Computed values

IrH(PF3) adsorbed on Ir(111) by optB88-vdW//rev-vdW-DF2 (remark: the same calculation in rev-vdW-DF2 missed its lab check; some starts fell apart, so it may be short-lived) => formation energy referenced to solid Ir and gas-phase HF, PH<sub>3</sub> and H<sub>2</sub> -2.33 eV
interstitial oxygen in amorphous gallium zinc oxide (Ga:Zn = 1:2), at a site where it rests at charge 0 as a peroxide ion, with O bonded to Zn at 1.97 Å, Zn at 2.04 Å, Zn at 2.20 Å, and O bonded to Zn at 2.01 Å, Ga at 2.20 Å, Zn at 2.50 Å, Fermi level at the conduction band minimum, against ½O2 by DFT (r2SCAN) (remark: a learned potential made the glass; not checked against measurements, and a related check on crystals missed; one site in one model) => E^f (q = 0) 0.27 eV
CH3C(C)CH adsorbed on Rh(111) by rev-vdW-DF2 (remark: this method missed its lab check) => formation energy (reference species: CH<sub>4</sub>(g), H<sub>2</sub>(g)) 3.43 eV
one added water molecule (whole or as two hydroxyls) in amorphous InGaZnO4 (cooled at 270 K/ps), at a site beside a void where it rests at charge 0 as two hydroxyls, with O bonded to Ga at 1.99 Å, Zn at 2.02 Å, Zn at 2.03 Å, and O bonded to Ga at 2.03 Å, In at 2.26 Å, In at 2.46 Å, Fermi level at the conduction band minimum, against water vapour by hybrid DFT (HSE06) (remark: a learned potential made the glass; not checked against measurements, and a related check on crystals missed; without dispersion; one site in one model) => E^f (q = 0) -1.35 eV
RuCp adsorbed on Ru(10-11) by RPBE//rev-vdW-DF2 (remark: the same calculation in rev-vdW-DF2 missed its lab check) => formation energy w.r.t. Ru(s) + CH<sub>4</sub>(g) + H<sub>2</sub>(g) 5.54 eV
Cl_O defect in a-In-Ga-Zn-O with a cation ratio of In:Ga:Zn = 1:3:2, where the host O had bonds of 1.85 Å to Ga and 2.09 and 2.09 Å to In, Fermi level at the bottom of the conduction band, with respect to 1/2 Cl<sub>2</sub> and 1/2 O<sub>2</sub> by DFT (r2SCAN) (remark: a learned potential made the glass; not checked against measurements; one site in one model) => E^f (q = +1) 2.33 eV
amorphous indium zinc oxide (2:1 In:Zn) with one O replaced by F, E<sub>F</sub> = E<sub>C</sub>, relative to ½F<sub>2</sub> and ½O<sub>2</sub>, O site with In neighbors at 2.07, 2.15, 2.23 and 2.52 Å in the pristine host by HISS (remark: a learned potential made the glass; not checked against measurements; one site in one model) => E^f (q = +1) -1.21 eV
BH<sub>2</sub>(ads) on F-precovered Mo(110) with an F areal density of 7.1 × 10^14 cm⁻², slab cell with a surface area of 1.12 nm² by rev-vdW-DF2 (remark: this method missed its lab check on clean surfaces; the layer rearranges into a higher form than its reference, and a lower one may exist) => formation energy (reference species: BH<sub>3</sub>(g), H<sub>2</sub>(g)) -1.99 eV, ΔE<sub>ads</sub> relative to the clean surface (positive = weaker adsorption) 0.47 eV